DFT results

When U$_{2}$RuC$_{2}$ [I4/mmm, tetragonal] is calculated with r2SCAN meta-GGA, the calculated band gap is 0.00 eV.